First-principles data

Formula  Case  Method  Remark  Stretched Rh-O bond length in the TS geometry (bond breaking) [angstrom]  TS imaginary mode frequency with a frozen slab (absolute value) [cm-1]  q<sub>Bader</sub>(ads) at the TS [e]  E<sub>ZPE</sub>(TS) − E<sub>ZPE</sub>(IS) [eV]
the reaction RhO(Cp)* → Rh(Cp)* + O* on Rh(111)  -  rev-vdW-DF2  -  2.47  120  -0.37  -0.02
the reaction Rh(acac)2* → Rh(acac)* + acac* on Al/Rh-terminated RhAl(110)  acac: acetylacetonate  rev-vdW-DF2  the barrier may be far too high, as the path may not begin at the reactant's lowest pose  2.70  59  -1.72  0.03
the reaction Rh(CH3C(O)CHC(CH2)O)* → Rh* + CH3C(O)CHC(CH2)O* on Si-terminated MnP-type RhSi(011) (axes b < a < c)  -  rev-vdW-DF2  -  3.07  115  -2.05  -0.02